Computed values

Calculations on CH2CO* dissociation to CH2C* + O* at the (10-15) surface of ruthenium with RPBE//rev-vdW-DF2 (remark: not checked against measurements) yield a reaction energy with each species adsorbed separately of -1.12 eV.

With rev-vdW-DF2//r²SCAN+rVV10, we obtain for the reaction [C2H5O]* + Mo(cht)(CO)3 → [C2H5O]Mo(cht)(CO)2* + CO (Mo(cht)(CO)3 = tricarbonyl(cycloheptatriene)molybdenum) at a full inhibitor layer of ethanol (bound by EtOH → C2H5O* + ½ H2; 5.9 per nm²) on bare Mo(110) slab (lateral cell area: 1.54 nm²) (remark: not checked against measurements; a spectator ligand has slipped on or left its metal) an energy of the separated products relative to the separated reactants of 1.34 eV.

With optB88-vdW//r²SCAN+rVV10, we obtain for the reaction O-H* + HfCp(NMe2)3 → O-Hf(NMe2)3* + CpH (HfCp(NMe2)3 = (cyclopentadienyl)tris(dimethylamido)hafnium) on amorphous SiO2 with 4.1 OH per 100 Å² of surface (lateral cell area: 1.45 nm²) (remark: not checked against measurements; includes a surface proton's move; one patch of a glass that a learned potential made; the slab has a lower form) a reaction energy before product desorption, relative to the separated reactants of -1.49 eV, an energy of the separated products relative to the separated reactants of -1.03 eV and a desorption energy of the gaseous by-product of 0.46 eV.